Simulation summary

According to r²SCAN, tetragonal Ag5Au2 (I4/mmm) (biaxially strained by +2% in the (100) plane) (remark: doubtful: the k-mesh, or the interpolation on it, may be too coarse) has a DOS within ~0.2 eV of EF of 0.239 states/eV per atom.

According to LAK, orthorhombic MoRuCo (Amm2) has a DOS within ~0.2 eV of EF of 0.858 states/eV per atom.

At the HSEsol level, monoclinic W4CuAgGa2 (Pm) (biaxially strained by +3% in the (001) plane) shows a DOS within ~0.2 eV of EF of 0.323 states/eV per atom, a strain energy of 24.21 meV per atom and a mean in-plane stress σ∥ (positive = tensile) of 8.743 GPa.

At the r²SCAN level, tetragonal Cu2AuGaSe4 (I-42m) (+2% (100) biaxial strain, out-of-plane dimension fixed) (remark: doubtful: the average over energy may be far from the value at the Fermi level itself, and can even change the other way) shows a DOS within ~0.2 eV of EF of 0.650 states/eV per atom.

At the LDA level, tetragonal Zr3Au2In (P4/mmm) shows a DOS within ~0.2 eV of EF of 0.830 states/eV per atom.

At the HSE06 level, hexagonal In4Pd2GaAl (P-6m2) shows a DOS within ~0.2 eV of EF of 0.323 states/eV per atom.

At the LDA level, trigonal IrCoCu2Al6 (P3m1) (under +4.5% shear between [0001] and [1-100]) shows a DOS within ~0.2 eV of EF of 0.258 states/eV per atom.

At the r²SCAN level, trigonal Nb3ZrBi2P2 (P3m1) shows a DOS within ~0.2 eV of EF of 0.547 states/eV per atom, a Voigt–Reuss–Hill shear modulus of 57.37 GPa, an E_Hill of 149.6 GPa, an elastic stiffness c11 of 180.0 GPa, an elastic stiffness c12 of 85.95 GPa and an elastic stiffness c13 of 109.1 GPa.

According to HSE06, cubic Gd3SnN (Pm-3m) has a DOS within ~0.2 eV of EF of 0.415 states/eV per atom, an electron spin polarization in an energy window around EF of 16.80 % and a maximum atom-resolved spin moment of 7.025 Bohr magnetons.

At the PBEsol level, tetragonal CdHfRh4Zn2 (P4/mmm) shows a DOS within ~0.2 eV of EF of 0.383 states/eV per atom.

According to HISS, cubic W3Au (Pm-3n) (-0.8% uniaxial deformation along [111]) (remark: doubtful) has a DOS within ~0.2 eV of EF of 0.576 states/eV per atom.

According to HSEsol, MnCo2In3 (P4/mmm) has a DOS within ~0.2 eV of EF of 0.375 states/eV per atom, an electron spin polarization in an energy window around EF of -42.95 % and a maximum atom-resolved spin moment of 4.337 Bohr magnetons.

According to PBEsol, AgBi2PSe2 (I-4m2) has a DOS within ~0.2 eV of EF of 0.320 states/eV per atom.

At the TM level, orthorhombic BaSr2Hg4 (Immm) shows a DOS within ~0.2 eV of EF of 0.815 states/eV per atom.

According to WC, hexagonal HfGe (P63/mmc) has a DOS within ~0.2 eV of EF of 0.350 states/eV per atom and a mean Fermi velocity ⟨vF⟩ of 5.039 10⁵ m/s.

According to OFR2, tetragonal Ca2NiAu3Ga4 (P-4m2) has a DOS within ~0.2 eV of EF of 0.450 states/eV per atom.